Computed values

When SiH(NMe2)3 adsorbed on dried amorphous SiO2, with strained, exposed Si and 1.4 free OH per nm² (coverage 0.69 per nm², intact) is calculated with r2SCAN+rVV10 (remark: one small patch, and a learned potential made the glass; the surface is metastable, as it has a lower form; at best metastable, as a reacted form is lower in r2SCAN+rVV10), the shortest N(adsorbate)-Si(surface) bond length is 1.95 Å, the largest Si-N bond length change, adsorbed minus free molecule is 0.151 Å, the largest C-N bond length change, adsorbed minus free molecule is 0.066 Å and the largest Si-H bond length change, adsorbed minus free molecule is -0.027 Å.

We ran r2SCAN+rVV10 on NH3 on clean β-Si3N4(0001) (coverage 0.67 per nm², intact) (remark: the surface is metastable, as it has a lower form) and found that its shortest N(adsorbate)-Si(surface) bond length is 1.84 Å, its H-bond distance (shortest), adsorbate N-H donor, H···N acceptor is 1.73 Å and its largest N-H bond length change, adsorbed minus free molecule is 0.043 Å.

We ran rev-vdW-DF2 on SiIN(C(CH3)(NCH3))(CH3) adsorbed on Si-terminated IrSi(011) (axes b < a < c) and found that its shortest adsorbate-to-substrate N–Si bond distance is 1.86 Å, its shortest adsorbate-to-substrate Si–Ir bond distance is 2.31 Å, its largest C-N bond length inside the adsorbate is 1.47 Å, its C–C bond length in the adsorbate is 1.50 Å, its N–Si bond length in the adsorbate is 1.83 Å and its Si–I bond length in the adsorbate is 2.53 Å.

We ran RPBE on atomic N adsorbed on bare NiSi(010), in the setting Pnma, whose b is the shortest axis (coverage 0.89 per nm²) (remark: the thin slab distorts; the surface is metastable, as it has a lower form) and found that its shortest N(adsorbate)-Si(surface) bond length is 1.76 Å.

We ran rev-vdW-DF2 on Si-terminated PtSi(011) slab (axes b < a < c) carrying adsorbed HN(CH3)2 and found that its shortest adsorbate-to-substrate N–Si bond distance is 1.95 Å and its C–N bond length in the adsorbate is 1.49 Å.

We ran rev-vdW-DF2 on SiH3N(CH3)2* on Si-terminated tetragonal MoSi2(112) precovered with 16.9 Si*/nm² (1.24 nm² cell) (remark: the surface itself rearranges; the layer has a lower arrangement that the search missed) and found that its shortest adsorbate-to-substrate N–Si bond distance is 2.00 Å, its C–N bond length in the adsorbate is 1.49 Å, its N–Si bond length in the adsorbate is 1.84 Å and its largest Si-H bond length inside the adsorbate is 1.49 Å.

We ran rev-vdW-DF2 on CH3CH(CH3)NC(CH2)NCH(CH3)CH3 adsorbed on Si-terminated CoSi2(111) and found that its shortest adsorbate-to-substrate N–Si bond distance is 1.80 Å, its shortest adsorbate-to-substrate N–Co bond distance is 2.13 Å, its max. C-C bond length (adsorbate) is 1.53 Å and its largest C-N bond length inside the adsorbate is 1.52 Å.

When SiIN(C(CH3)(NCH(CH3)2))(CH(CH3)2)* on NiSi2(111) (Si termination) is calculated with rev-vdW-DF2, the shortest adsorbate-to-substrate N–Si bond distance is 1.94 Å, the shortest adsorbate-to-substrate Si–Ni bond distance is 2.25 Å, the shortest silicon-silicon bond from adsorbate to surface is 2.28 Å, the max. C-C bond length (adsorbate) is 1.53 Å, the largest C-N bond length inside the adsorbate is 1.50 Å and the N–Si bond length in the adsorbate is 1.82 Å.

When NH3 adsorbed on bare Si(111), with adatoms and rest atoms (2×2) (coverage 0.65 per nm², intact) is calculated with r2SCAN+rVV10, the shortest N(adsorbate)-Si(surface) bond length is 2.02 Å and the largest N-H bond length change, adsorbed minus free molecule is 0.005 Å.

We ran rev-vdW-DF2 on NH adsorbed on Ni-terminated δ-Ni2Si(100) (axes b < a < c) and found that its shortest adsorbate-to-substrate N–Si bond distance is 1.75 Å, its shortest adsorbate-to-substrate N–Ni bond distance is 1.90 Å and its N–H bond length in the adsorbate is 1.02 Å.

We ran rev-vdW-DF2 on CH3N adsorbed on the Co/Si-terminated CoSi(100) surface and found that its shortest adsorbate-to-substrate N–Si bond distance is 1.80 Å, its shortest adsorbate-to-substrate N–Co bond distance is 1.96 Å, its C–H bond length in the adsorbate is 1.10 Å and its C–N bond length in the adsorbate is 1.46 Å.

When SiCl3N(CH3)2/RhSi(011) (MnP-type, Si-terminated, axes b < a < c) is calculated with rev-vdW-DF2, the shortest adsorbate-to-substrate N–Si bond distance is 2.17 Å, the C–N bond length in the adsorbate is 1.50 Å, the N–Si bond length in the adsorbate is 1.80 Å and the largest Si-Cl bond length inside the adsorbate is 2.05 Å.